Relaxed structures from a DFT study of Ag substituting for Cu at the (112)[1-10] symmetric tilt grain boundary in θ-CuAl2

They can include metastable forms and reference structures, such as a clean host or a free molecule. Learned potentials proposed many of the starting structures, and made any amorphous part.

A bicrystal and its third vector (AgAl92Cu45), relaxed in r2SCAN:
138
Lattice="8.4873 4.8752 -0.0047 0 9.7504 -0.0059 -0.0049 -0.0147 24.2098" pbc="T T T"
Cu 2.206 10.485 0.032
Al 5.262 6.211 0.241
Cu 5.402 8.654 0.212
Al 5.379 11.342 0.302
Al 1.021 3.463 0.852
Al 1.049 8.43 1.069
Cu 7.337 7.241 1.548
Cu 3.239 7.18 1.645
Cu 7.444 12.091 1.562
Cu 3.238 2.307 1.65
Al 6.688 4.675 1.802
Al 3.846 9.612 1.838
Al 6.834 9.651 1.845
Al 3.943 4.646 1.856
Al 1.086 1.116 2.414
Al 1.134 5.879 2.398
Al 5.323 7.29 3.089
Al 5.347 12.127 3.077
Cu 7.453 6.045 3.749
Al 2.424 3.535 3.83
Cu 3.232 6.004 3.822
Al 2.442 8.406 3.836
Al 8.256 8.432 3.791
Cu 3.222 10.894 3.839
Cu 7.494 10.933 3.795
Al 8.26 13.333 3.776
Al 5.353 4.734 4.469
Al 5.351 9.615 4.467
Al 1.097 1.227 5.232
Al 1.119 6.105 5.232
Al 3.997 2.382 5.907
Cu 3.229 4.813 5.917
Cu 7.474 4.852 5.852
Al 3.994 7.256 5.913
Al 6.704 7.283 5.865
Cu 3.228 9.696 5.917
Cu 7.47 9.724 5.864
Al 6.701 12.171 5.87
Al 1.097 3.579 6.527
Al 1.105 8.455 6.533
Al 5.355 4.923 7.296
Al 5.345 9.79 7.296
Al 8.254 6.137 7.947
Cu 7.471 8.516 7.942
Al 8.309 11.036 7.897
Cu 3.218 3.623 8.008
Al 2.472 6.078 8.007
Cu 3.233 8.498 8.016
Al 2.431 10.958 7.987
Cu 7.478 13.409 7.954
Al 5.352 12.153 8.616
Al 5.346 7.245 8.661
Al 1.071 3.684 9.323
Al 1.095 8.702 9.322
Al 6.737 9.936 9.759
Al 6.723 4.962 9.882
Cu 3.182 2.377 10.133
Al 3.839 4.783 10.114
Al 3.849 9.728 10.075
Cu 3.202 7.273 10.162
Cu 7.403 7.379 10.194
Cu 7.425 12.3 10.229
Al 1.039 6.134 10.672
Al 1.11 1.373 11.027
Al 5.249 11.683 11.369
Al 5.328 6.534 11.465
Al 0.111 3.896 11.884
Al 0.262 8.747 11.88
Ag 5.956 9.105 11.993
Cu 6.332 4.125 12.167
Cu 3.035 5.925 12.299
Al 3.079 3.254 12.411
Al 3.182 8.367 12.381
Al 7.505 11.189 12.957
Al 7.444 6.174 13.203
Cu 1.031 2.522 13.693
Cu 1.155 7.368 13.695
Cu 5.246 12.28 13.748
Cu 5.224 7.381 13.808
Al 4.619 4.972 13.945
Al 1.755 9.931 13.927
Al 1.67 4.957 14.006
Al 4.455 9.959 14.042
Al 7.368 8.718 14.537
Al 7.393 13.488 14.546
Al 3.132 2.479 15.193
Al 3.153 7.312 15.248
Al 0.212 1.27 15.918
Cu 0.99 3.663 15.938
Al 0.221 6.171 15.932
Cu 1.021 8.559 15.888
Cu 5.254 3.697 15.954
Al 6.029 6.182 15.958
Cu 5.254 8.597 15.956
Al 6.054 11.062 15.95
Al 3.128 4.977 16.605
Al 3.119 9.873 16.611
Al 7.361 8.494 17.372
Al 7.376 13.369 17.36
Al 1.778 2.43 18.015
Cu 1.007 4.874 18.004
Cu 5.247 4.898 18.036
Al 1.769 7.315 18.005
Al 4.483 7.344 18.036
Cu 1 9.748 17.989
Al 4.483 12.214 18.032
Cu 5.25 9.785 18.051
Al 7.373 6.143 18.663
Al 7.377 11.02 18.668
Al 3.125 4.804 19.437
Al 3.121 9.686 19.427
Cu 0.995 1.191 20.091
Al 0.198 3.572 20.066
Al 6.03 3.64 20.118
Cu 0.998 6.071 20.086
Cu 5.249 6.104 20.124
Al 0.207 8.457 20.071
Al 6.025 8.523 20.136
Cu 5.25 10.971 20.143
Al 3.117 2.456 20.766
Al 3.124 7.344 20.758
Al 7.373 5.899 21.453
Al 7.39 10.889 21.475
Al 1.719 4.709 21.985
Al 1.745 9.618 22
Al 4.547 4.892 22.162
Al 4.603 9.803 22.245
Cu 1.069 7.212 22.312
Cu 5.274 7.32 22.262
Cu 5.273 12.229 22.258
Cu 1.066 2.307 22.366
Al 7.431 8.445 22.883
Al 7.348 13.201 23.169
Al 3.234 3.01 23.529
Al 3.134 7.945 23.536
Al 8.25 5.819 23.989
Al 8.463 10.7 24.013
Cu 2.495 5.482 24.137
